- hexagonal Ba$_4$Nb$_2$O$_9$ (space group P-62m): DFT-PBEsol volume per atom 16.9 Å^3/atom
- hexagonal Hf$_5$NiSb$_3$ (space group P6$_3$/mcm): DFT-r2SCAN volume per atom 20.0 Å^3/atom
- tetragonal CaGd$_4$ON$_4$ (space group I4/m): DFT-r2SCAN volume per atom 15.2 Å^3/atom
- rhombohedral Ta$_4$C$_2$N (space group R-3m): DFT-r2SCAN volume per atom 12.2 Å^3/atom
- cubic Lu$_3$Os$_3$Ga$_8$Sb (space group Pm-3m): DFT-r2SCAN volume per atom 17.2 Å^3/atom
- LaIr2Al2 (space group P4/nmm): DFT-r2SCAN volume per atom 18.9 Å^3/atom
- monoclinic CsNbSBr$_4$ (space group C2): DFT-r2SCAN volume per atom 34.7 Å^3/atom
- orthorhombic CuScSnS$_3$ (space group Pnma): DFT-HSE06 volume per atom 19.7 Å^3/atom
- cubic AgAu$_7$ (space group Fm-3m): DFT-r2SCAN volume per atom 17.5 Å^3/atom
- trigonal Sr$_5$Ta$_4$O$_{15}$ (space group P-3c1): DFT-HSE06 volume per atom 13.3 Å^3/atom
- orthorhombic CaV$_2$O$_5$ (space group Pmmn): r2SCAN+U volume per atom 12.5 Å^3/atom
- monoclinic Sc$_2$W$_2$C$_3$ (space group C2/m): DFT-r2SCAN volume per atom 12.9 Å^3/atom